Computed values

| formula | space group | system | theory | result |
|---|---|---|---|---|
| wurtzite boron monophosphide | P63mc | uniaxial [11-20] strain of +3%, laterally clamped | GGA-PBE | strain energy 12.37 meV/atom; uniaxial stress (+ tensile, − compressive) 11.06 GPa |
| stannite copper zinc tin sulfide | - | uniaxial strain ∥ [001]: +0.8% | revPBE+D3(BJ) | strain energy 0.192 meV/atom; uniaxial stress (+ tensile, − compressive) 0.397 GPa |
| h-MgO | P63/mmc | -2.4% biaxial strain in the (11-20) plane | PET-OMat-S (machine-learned potential) | strain energy 7.438 meV/atom; average in-plane stress (tensile positive) -4.360 GPa |
| AlCuNi | Cm | uniaxial strain ∥ [001]: -1.2% | MACE-MPA-0 (machine-learned potential) | strain energy 0.584 meV/atom; uniaxial stress (+ tensile, − compressive) -1.326 GPa |
| NaSbSeTe | - | sheet, +2.4% uniaxial strain along a shortest lattice vector | rev-vdW-DF2 | strain energy 2.610 meV/atom; uniaxial stress (tension positive) 1.603 N/m |
| benitoite-type BaO9Si3Ti | - | +1% equibiaxial strain in (10-10) | r²SCAN | strain energy 1.741 meV/atom; average in-plane stress (tensile positive) 2.310 GPa |
| Nb2Se3 | P21/m | uniaxial strain ∥ [100]: -1.2% | PET-OMAD-S (machine-learned potential) | strain energy 0.838 meV/atom; uniaxial stress (+ tensile, − compressive) -1.179 GPa |
| Ba3HfTi2O9 | P4mm | -2% uniaxial strain along [001] | MACE-MPA-0 (machine-learned potential) | strain energy 2.432 meV/atom; uniaxial stress (+ tensile, − compressive) -3.650 GPa |